DFT results

[PET-OMat-S (machine-learned potential)] HgZnSe2 [P3m1]: elastic stiffness coefficient c44 = 17.05 GPa, Hill-averaged Poisson ratio = 0.327, polycrystalline P-wave velocity = 3.334 km s⁻¹, vt (polycrystal) = 1.692 km s⁻¹, elastic Debye temperature θD = 188.0 K
[rigid-ion Morse (force field)] Mg4GeSiO8 [P3m1, no. 156]: elastic stiffness coefficient c44 = 59.35 GPa, Hill-averaged Poisson ratio = 0.304, polycrystalline P-wave velocity = 7.094 km s⁻¹, vt (polycrystal) = 3.762 km s⁻¹, elastic Debye temperature θD = 561.3 K
[GGA-PBE] ScGaN2 [P4/mmm, no. 123], in the ScInN2 lattice: elastic stiffness coefficient c44 = 120.6 GPa
[SevenNet-l3i5 (machine-learned potential)] LiAgB2C2 [P-3m1] (remark: doubtful: it relaxed to a cell whose proportions differ from the given one's by over 8%): elastic stiffness coefficient c44 = 1.81 GPa, Hill-averaged Poisson ratio = 0.355
[PET-MAD-S 1.6 (machine-learned potential)] Ag2AlGaSe4 [I-4, no. 82]: elastic stiffness coefficient c44 = 23.22 GPa, Hill-averaged Poisson ratio = 0.350, polycrystalline P-wave velocity = 3.835 km s⁻¹, vt (polycrystal) = 1.840 km s⁻¹, elastic Debye temperature θD = 211.4 K
[PET-MAD-S 1.6 (machine-learned potential)] MoSiC2 [P3m1]: elastic stiffness coefficient c44 = 63.45 GPa, Hill-averaged Poisson ratio = 0.313, polycrystalline P-wave velocity = 7.938 km s⁻¹, vt (polycrystal) = 4.142 km s⁻¹, elastic Debye temperature θD = 609.8 K
[GGA-PBE] simple cubic Ge [Pm-3m]: elastic stiffness coefficient c44 = 11.39 GPa
[PET-MAD-S 1.6 (machine-learned potential)] Li2CuN [P3m1]: elastic stiffness coefficient c44 = 26.06 GPa
[PET-OMat-S (machine-learned potential)] Ta5P6 [P63/mcm]: elastic stiffness coefficient c44 = 88.38 GPa
[GGA-PBE] Sn3P4 [P63/m]: elastic stiffness coefficient c44 = 13.23 GPa
[PET-OMat-S (machine-learned potential)] Pd2Co3Si10 [R-3m, no. 166]: elastic stiffness coefficient c44 = 45.78 GPa
[SevenNet-0+D3(BJ) (machine-learned potential)] Ga4Te2SeS [P3m1, no. 156]: elastic stiffness coefficient c44 = 7.48 GPa, Hill-averaged Poisson ratio = 0.307